Simulation summary

[r2SCAN-D4//PBE0-D3(BJ)] the gas-phase reaction ZnCl(OtBu) → ZnCl + OtBu (remark: not checked against measurements): BDE at 298 K = 336.2 kJ mol⁻¹
[RPBE//r2SCAN+rVV10] hydroxylated monoclinic HfO2(-111) with 2.3 terminal and 2.3 bridging OH/nm², reaction O-H* + Hf(NEt2)4 → O-Hf(NEt2)3* + HNEt2 (first ligand exchange), lateral cell area of 1.31 nm² (remark: r2SCAN+rVV10 missed its lab check on barriers; crowded by its periodic images): barrier height referenced to the adsorbed state = 0.05 eV, ETS − E(separated reactants) = 1.33 eV, reverse activation energy from the adsorbed products = 0.43 eV
[ωB97M-V//ωB97X-D3(BJ)] gaseous PbH⁻, anion of: lead monohydride: ground-state 2S + 1 value = 3
[RPBE ΔSCF on r2SCAN+rVV10 geometries] bare C54-TiSi2(001), Ga atom (in C2H6Ga; bonded to 2 C, and to 2 Si and 2 Ti of the surface) of reacted GaMe3 (split into C2H6Ga (on Si and Ti) and CH3 (on Si and Ti)), coverage 0.64 per nm² (remark: its lab check passed, but had no case like this; the thin slab distorts; the surface is metastable, as it has a lower form; its calibration, in a metal, may not carry over; other products may be lower): Ga 2p3/2 core-electron binding energy (CEBE) from EF on a scale anchored to one measured line = 1116.65 eV
[LAK with a full core hole on r2SCAN geometries] amorphous InGaZnO4 of low density (4.75 g/cm³), O atom (neighbours In at 2.11 Å (which has 5 O), In at 2.14 Å (5 O), In at 2.26 Å (5 O)), defect-free, quenched sample 1, 1 eV broadening, energy scale calibrated to ZnO's measured peak (remark: such values missed their lab check; a learned potential made the glass): X-ray absorption onset E_onset at the O K edge (0.25 Mb criterion) = 530.65 eV, center of gravity of the O K-edge absorption from 528 to 548 eV = 537.89 eV, E_peak (O K-edge XAS, peak 1 of 2) = 531.9 eV, absorption peak position E_peak at the O K edge (peak 2 of 2) = 538.3 eV
[optB88-vdW//rev-vdW-DF2] formation of cyclo[CH(Si)CHCHCHCH]* and Cl* from cyclo[CH(SiCl)CHCHCHCH]* on the Si termination of MnP-type RhSi(011) (lattice constants b < a < c) (remark: the same calculation in rev-vdW-DF2 missed its lab check): activation barrier relative to the adsorbed reactant = 0.22 eV
[r2SCAN+rVV10] one adsorbed Ru atom on an Pt(111) substrate: closest Pt separation at the energetically most favourable adsorption site = 2.46 Å, height above the topmost atom of the clean surface at the most stable adsorption site = 1.77 Å, Bader charge at the most stable site = 0.53 e, abs(ms) of the adatom from Hirshfeld partitioning, lowest-energy adsorption site = 2.71 Bohr magnetons, E(hcp) − E(fcc) = 0.118 eV
[ωB97M-V//ωB97X-D3(BJ)] gaseous VCl4⁻, anion of: vanadium tetrachloride: ground-state 2S + 1 value = 3
[DFT (LDA)] planar-constrained hexagonal h-Al0.75Sc0.25N doped with Si on 18.8% of cation sites and charge-balanced by 6.25% cation vacancies, zero stress, one Al24Sc12Si9N48 special quasirandom structure (SQS) (remark: not checked against measurements): relative energy with respect to the wurtzite phase = 84.2 meV per formula unit
[optB88-vdW//rev-vdW-DF2] reaction 3 Ni(CH2CHCH2)2(g) + H2(g) + SiH4(g) → Ni3Si(s) + 6 CH3CHCH2(g) (remark: this method missed its lab check, putting depositions too far uphill): reaction energy (electronic) = -6.73 eV, reaction Gibbs energy at 200 °C with all gaseous species at partial pressures of 1 bar = -7.47 eV, reaction Gibbs energy at 300 °C with all gaseous species at partial pressures of 1 bar = -7.73 eV, reaction Gibbs energy at 400 °C with all gaseous species at partial pressures of 1 bar = -7.98 eV
[r2SCAN+rVV10] (111)-oriented aluminum with a clean surface, etch step XeF2(g) → F (on 1 Al) + XeF (on 1 Al) (XeF2 breaking its Xe-F bond), A = 1.10 nm² per surface cell (remark: not checked against measurements): reaction energy ΔEr from the isolated reactants to the product = -3.27 eV
[DD-PBE0 + transition-state theory with r2SCAN prefactors] H interstitial in amorphous In-Ga-Zn-O (In:Ga:Zn = 1:3:2), averaged over samples (remark: a learned potential made the glass; the activation energy is too high, to judge by measurements): log10 of the defect diffusivity in cm²/s, charge +1, 100 °C = -19.1, log10 of the defect diffusivity in cm²/s, charge +1, 200 °C = -15.3, log10 of the defect diffusivity in cm²/s, charge +1, 300 °C = -12.9, log10 of the defect diffusivity in cm²/s, charge +1, 400 °C = -11.2